Nb3Ru4Zn [P4/mmm]
functional: DFT (r2SCAN)
interband contribution to ε2 at 3 eV: 31
interband contribution to ε2 at 5 eV: 14

BaRh₂Ga₂ [I4/mmm]
functional: DFT (r2SCAN)
ΔHf: -0.71 eV per atom

Mg₄Pt₃ [R3̄m]
functional: DFT (r2SCAN)
spectral extent of optical hyperbolicity: 0.00 eV
⟨ε2^inter⟩ (800–2500 nm): 43

TlEu₂S₃ [P3̄m1]
functional: r2SCAN+rVV10
plasma frequency ωp: 0.65 eV
r.m.s. Fermi speed: 0.57 ×10⁵ m/s
figure of merit ρ0λ: 81.1 ×10⁻¹⁶ Ω m²
lowest Drude plasma frequency: 0.04 eV
largest principal plasma frequency: 0.79 eV
resistivity × MFP along the best axis: 54.4 ×10⁻¹⁶ Ω m²

C5H9FN2O3 [P212121]
functional: r2SCAN+rVV10
hole effective mass along [100]: 4.7 m_0
effective hole mass parallel to b: 7.1 m_0

Rb₄NpF₁₀ [I4/m], Mössbauer hyperfine parameters of 237Np
functional: DFT (r2SCAN)
Np isomer shift relative to NpAl₂: -51 mm/s

Tl₂Ni(H₂P₂O₇)₂·2H₂O [P1̄]
functional: r2SCAN+U+rVV10
electron density-of-states effective mass: 2.5 m_0
Nc at 300 K: 9.7e+19 cm⁻³
energy distance to the next-lowest conduction band with the same spin orientation: 0.01 eV
E_CBM(opposite spin) − E_CBM: 0.35 eV
hole effective mass mh*: 4.2 m_0
DOS effective mass m*_DOS (holes): 2.6 m_0

Mn₃CrTe₄ [P3̄m1]
functional: DFT (r2SCAN)
⟨ε2^inter⟩ (800–2500 nm): 7.2

Sr₂IrSnN [P4/mmm]
functional: DFT (r2SCAN)
wavelength at the reflectance minimum: 500 nm
R_min at the reflectivity dip: 37 %

Rb₃AsSe₄ [Pnma]
functional: r2SCAN+rVV10
As–Se nearest-neighbor distance: 2.32 Å
Rb–Se nearest-neighbor distance: 3.34 Å

Er₃SiO₄(SeO₃)₂F [Pnna]
functional: DFT (r2SCAN)
CBM effective mass: 3.10 m_0

SrMg₆Ga₄ [P6̄m2]
functional: DFT (r2SCAN)
450 nm reflectance: 73 %
550 nm reflectance: 69 %
633 nm reflectance: 66 %
650 nm reflectance: 66 %

CuMgGe₂O₆ [C2/c]
functional: r2SCAN+U
n(Cu 3d) per atom summed over filled states: 9.2
VBM-referenced center of mass of the occupied Cu 3d partial DOS: -3.49 eV
n(Ge 4s) per atom summed over filled states: 0.5
VBM-referenced center of mass of the occupied Ge 4s partial DOS: -8.14 eV
n(Ge 4p) per atom summed over filled states: 1.0
VBM-referenced center of mass of the occupied Ge 4p partial DOS: -5.02 eV

KGdSe₂ [R3̄m]
functional: r2SCAN+rVV10
hull distance: 0.0 meV/atom
cohesion energy: 4.68 eV per atom
density: 5.05 g/cm³

Ba₆ON₂F₃ [C2/m]
functional: DFT (r2SCAN)
unscreened free-carrier plasma energy ħω_p: 2.72 eV
lowest of the three principal unscreened plasma energies: 2.67 eV
position of the lowest plasmon resonance: 1.26 eV
width Δ(ħω) of the transparency band above the plasmon: 0.94 eV
solar absorptance of an opaque sample: 73 %
daylight transmittance of a 10 nm film: 86 %

Cd₃Ga₂Cl₈ [C2/m]
functional: r2SCAN+rVV10
me* (19° from c*): 0.56 m_0
b-axis electron effective mass: 0.67 m_0
effective mass mn* for electrons 19° away from the a axis: 0.92 m_0

Cs₂LaNdSe₄ [P2/m]
functional: hybrid DFT (HSE06)
remark: 4f levels left out
calculated band gap: 2.72 eV

K₂NiSb₂ [Cmcm]
functional: r2SCAN+rVV10
a-axis electron effective mass: 0.074 m_0
electron effective mass along the c axis: 0.88 m_0
b-axis electron effective mass: 25 m_0

Pd₃Au₈ [C2/m]
functional: DFT (r2SCAN)
rigidity modulus: 35.6 GPa
Young's modulus: 99.6 GPa
Poisson ratio: 0.40
density: 17.1 g/cm³
B: 163 GPa
universal anisotropy factor AU: 0.86

Ba₃Pd₉SbP₂ [P3̄m1], Mössbauer hyperfine parameters of 121Sb
functional: DFT (r2SCAN)
Sb isomer shift relative to InSb: 2.66 mm/s
Sb quadrupole coupling constant: 4.56 mm/s
Vzz at the Sb nucleus: -10.4 ×10²¹ V/m²
quadrupole asymmetry parameter for antimony: 0.00

pyrochlore Ca₂Ir₂O₇
functional: DFT (r2SCAN)
volume dependence of the magnetic moment, ∂ln m/∂ln V: 1.15
B: 178 GPa

Ni₅Zn₄Ga [P4/mmm]
functional: DFT (r2SCAN)
ΔHf: -0.28 eV per atom

Y₂ScN₃ [P3̄m1]
functional: DFT (r2SCAN)
linear pressure coefficient of Eg: -10.0 meV/GPa
calculated band-gap deformation potential dE_g/d ln V: 1.80 eV
calculated hydrostatic deformation potential of the lowest direct gap (dE/d ln V): 2.34 eV
B: 181 GPa

In2SnTe4 [I-4]
functional: r2SCAN+rVV10
n(In 5s) per atom summed over filled states: 1.1
VBM-referenced center of mass of the occupied In 5s partial DOS: -6.05 eV
n(In 5p) per atom summed over filled states: 1.8
n(Sn 5s) per atom summed over filled states: 1.9
VBM-referenced center of mass of the occupied Sn 5s partial DOS: -6.15 eV
n(Sn 5p) per atom summed over filled states: 1.8